Q: What does r²SCAN give for monoclinic BaTaO₂ [C2/m, no. 12]?
A: The D_calc is 9.876 g/cc, the mean nearest-neighbour (NN) spacing is 2.338 Å, the unit-cell edge length a is 5.940 Å, the cell parameter along the b axis is 3.436 Å, the cell parameter along the c axis is 6.100 Å and the lattice angle β of the conventional cell is 108.9 °.

Task: estimate the LDA result for tetragonal Ni₅Pd [P4/mmm, no. 123].
Answer: N(E) within ~0.2 eV of E_F 1.709 states/eV per atom, spin polarization near E_F -75.24 % and maximum local spin moment 0.619 μB

Task: estimate the LAK result for trigonal Zr₃NbIn₂C₂ [P3m1, no. 156].
Answer: calculated band gap E_g 0.00 eV

Task: estimate the PET-MAD-S 1.6 (machine-learned potential) result for orthorhombic PtMoO₄ [Pnc2, no. 30].
Answer: average volume per atom 11.4 Å^3/atom

Q: What does SevenNet-l3i5 (machine-learned potential) give for Co2Ni3Pd3 [P2/m] (-2% uniaxial strain along [010])?
A: The strain-induced change in total energy is 2.987 meV atom⁻¹ and the uniaxial stress σ (positive in tension) is -3.937 GPa.

Task: estimate the MACE-MPA-0 (machine-learned potential) result for orthorhombic Hg₂Mn₃Se₄Te [Imm2, no. 44].
Answer: average volume per atom 29.4 Å^3/atom

Task: estimate the r²SCAN result for cubic Ag₃TlZrS₄ [P4̄3m, no. 215].
Answer: B_0 36 GPa

Task: estimate the HSE06 result for Rb3NbSe3Te [Cc].
Answer: D_calc 3.804 g/cc, mean nearest-neighbour (NN) spacing 2.826 Å, unit-cell edge length a 11.87 Å, cell parameter along the b axis 12.26 Å, cell parameter along the c axis 8.631 Å and lattice angle β of the conventional cell 97.17 °

Task: estimate the r²SCAN result for hexagonal Pt₂Si₃ [P6₃/mmc, no. 194] (at 8 gigapascals).
Answer: calculated band gap E_g 0.00 eV

Task: estimate the PBEsol result for monoclinic Zr₂CrWN₄ [C2/m, no. 12].
Answer: total magnetic moment per atom 0.33 μB per atom

Task: estimate the PBEsol result for orthorhombic ZrTiSi₃ [Cmmm, no. 65].
Answer: average volume per atom 16.7 Å^3/atom

Task: estimate the PET-OMAD-S (machine-learned potential) result for tetragonal La₅Ag₄Si [P4/mmm, no. 123].
Answer: average volume per atom 26.0 Å^3/atom